compound	method	insertion activation energy ΔE‡ [kJ/mol]
σ-bond insertion of CF2 into H3Si–F	CCSD(T) (Psi4, jul-cc-pV(D+d)Z)	73.14